DFT results

We ran DFT (LDA) on LaB4C4 in P-6m2 (+2.4% biaxial strain in the (0001) plane) and found that its average volume per atom is 13.1 Å³ per atom.
When InAuGeSe2S2 in #5 (+1.6% uniaxial deformation along [100]) is calculated with DFT-r2SCAN, the strain energy per atom is 1.497 meV/atom and the axial stress under uniaxial loading (tensile positive) is 1.206 GPa.
When Sn2AgNiU2 in #187 is calculated with PET-OMat-S (machine-learned potential), the average volume per atom is 20.8 Å³ per atom.
When MoAl4 in I4/m is calculated with DFT-HSE06, the average volume per atom is 15.1 Å³ per atom.
When Mo (+2.4% [001] uniaxial strain, lateral dimensions fixed) is calculated with DFT-PBEsol (remark: doubtful), the strain energy per atom is 13.02 meV/atom.
When SO2 in #41 (at a pressure of 0.5 GPa) is calculated with HSE06+D3, the distance from S to its farthest first-shell neighbor is 1.423 Å and the volumetric strain is -5.859 %.
We ran DFT-r2SCAN on MgV2O5 in Cmcm (at 12 GPa) and found that its effective mass of electrons is 2.37 m0.
When HfGeSn2Se8 in #2 (at the lattice parameters of HfZrSn2Se8) is calculated with r2SCAN+D3(BJ) (remark: doubtful: the average over energy may be far from the value at the Fermi level itself, and can even change the other way), the DOS near EF (about ±0.4 eV) is 0.356 states/eV per atom.
We ran r2SCAN0 on SbS2 in C2/m and found that its calculated direct gap Eg,dir is 3.014 eV.
When RhTa in #129 is calculated with BLYP, the average volume per atom is 17.1 Å³ per atom.
We ran MACE-MPA-0+D3(BJ) (machine-learned potential) on Sn2TeSe6 in #162 and found that its G_VRH is 14.83 GPa, its aggregate Young's modulus Y (VRH) is 38.33 GPa, its elastic tensor component C11 is 86.54 GPa, its elastic tensor component C12 is 29.60 GPa, its elastic tensor component C13 is 14.14 GPa and its elastic tensor component C33 is 30.60 GPa.
When Al6W2Nb in #21 is calculated with PET-MAD-S 1.6 (machine-learned potential) (remark: without LO-TO splitting), the ω_max(Γ) is 374 cm^-1.
We ran DFT-HSE06 on AuCa2O2Cl in #166 (under biaxial strain of +2% in the (0001) plane, other dimensions fixed) and found that its calculated direct gap Eg,dir is 4.134 eV, its strain energy per atom is 6.902 meV/atom and its average in-plane stress (tensile positive) is 2.782 GPa.
When Cu6Ba3SiGe2 in #12 is calculated with DFT-HSE06, the DOS near EF (about ±0.4 eV) is 0.305 states/eV per atom.
When NiAu2Cr in #119 (-1.2% uniaxial deformation along [110]) is calculated with DFT-r2SCAN, the DOS near EF (about ±0.4 eV) is 0.817 states/eV per atom and the maximum atom-resolved spin moment is 3.596 Bohr magnetons.
We ran DFT-r2SCAN on CrSi2 in Fddd (+3.38% shear strain between [010] and [100]) and found that its median optical transition energy E_med is 2.624 eV, its strain energy per atom is 7.617 meV/atom and its stress in shear is 6.240 GPa.
When Zn2TlCsP2 in #164 is calculated with DFT-r2SCAN, the elastic Debye temperature θD is 245.0 K.
We ran rev-vdW-DF2 on W3NbS3Se5 in #156 (at a pressure of 1 GPa) and found that its average volume per atom is 19.4 Å³ per atom.
We ran DFT-PBEsol on AuPF6 in #15 and found that its effective mass of electrons is 0.96 m0.
When Hf2TiVO8 in Imm2 is calculated with DFT-r2SCAN, the lattice constant a is 6.635 Å, the lattice constant b is 6.647 Å, the lattice parameter c is 6.136 Å, the crystal density is 7.165 g/cm3 and the mean nearest-neighbour distance is 1.960 Å.
We ran PET-OMat-S (machine-learned potential) on Ba2PbAl in R3m and found that its G_VRH is 6.05 GPa, its aggregate Young's modulus Y (VRH) is 15.87 GPa, its elastic tensor component C11 is 32.96 GPa, its elastic tensor component C12 is 9.24 GPa, its elastic tensor component C13 is 7.79 GPa and its elastic tensor component C33 is 17.19 GPa.
We ran DFT-PBEsol on AlZnAsSe in #160 and found that its effective mass of electrons is 0.11 m0.
We ran MACE-MPA-0 (machine-learned potential) on BiIrPb2O6 in #148 and found that its lowest zone-center optical phonon frequency (negative if imaginary) is 71.95 cm^-1.
When NiY6Ge2 in #189 (-1% equibiaxial strain in (10-10)) is calculated with PET-OMAD-S (machine-learned potential), the average volume per atom is 23.8 Å³ per atom.